First-principles data

When the etch step (*O)2SnF2 + H2O(g) → (*O)SnF2(OH) + *OH (H2O breaking the Sn-O back bond; once the site has reacted with 1 HF; Sn in place of the reacting Si atom; the site also has a dative bond to *OH) on α-cristobalite SiO2(101) with 4.9 single silanols per nm² (1.63 nm² cell) is calculated with r²SCAN+rVV10 (remark: this method missed its lab check on barriers; the saddle covers only part of the step), the forward barrier from the adsorbed state is 1.54 eV, the ΔE‡ measured from the separated reactants is 0.37 eV and the Ea (reverse) is 0.67 eV. We ran LAK on the niobium nickel germanide NbNiGe in No. 62 (r2SCAN structure, axes b < a < c) and found that its ballistic-limit conductance per cross-sectional area, current crossing the (001) plane is 0.357 ×10¹⁵ S/m², its ballistic-limit conductance per cross-sectional area, current crossing the (100) plane is 0.487 ×10¹⁵ S/m², its ballistic-limit conductance per cross-sectional area, current crossing the (010) plane is 0.297 ×10¹⁵ S/m², its ballistic-limit conductance per cross-sectional area, current crossing the (110) plane is 0.339 ×10¹⁵ S/m², its ballistic-limit conductance per cross-sectional area, current crossing the (101) plane is 0.441 ×10¹⁵ S/m² and its ballistic-limit conductance per cross-sectional area, current crossing the (011) plane is 0.326 ×10¹⁵ S/m².